DFT results

NiAs-type CrTe(10-10) surface (P6_3/mmc), slab thickness = 3.5 Å by PBEsol -> net magnetic moment 1.99 μB per atom
matlockite PbFCl, indium atom occupying a lead lattice site, 12.5% In doping, -1.5% biaxial strain in the (001) plane by PBE -> net spin moment of the cell 1 μB, largest spin moment on one atom 0.219 μB
CdSbSe3 (C2/m) by PBE+D3(BJ) -> mean spacing of the layers 6.852 Å
CsScBrCl2 (P4/mmm) by PBEsol -> density of states within about 0.4 eV of the Fermi level 0.511 states/eV per atom, shear modulus (Hill average) 19.91 GPa, Young's modulus (Hill average) 50.61 GPa, highest zone-centre vibration of the computed cell 296.5 cm⁻¹
SnPb2S3(110) surface (I4/mmm), slab thickness = 11.9 Å by SevenNet-l3i5 (machine-learned potential) -> surface energy 0.08 J/m²
Li2O (Fm-3m), (111) surface, 13.2 Å film by RPBE -> surface energy 0.53 J/m²
Lu2Si4TaNbO16 (P-4m2) by PBEsol -> density 6.399 g/cm³, mean distance to the nearest neighbour 1.714 Å, lattice constant a 6.591 Å, lattice constant c 5.927 Å, mean distance from Nb to its 8 nearest neighbours 2.121 Å, mean distance from Ta to its 8 nearest neighbours 2.119 Å
tetragonal WSi2(001) surface, slab thickness = 3.9 Å by optB88-vdW -> work function 4.70 eV [measured: WSi2 (I4/mmm): work function 4.62 eV]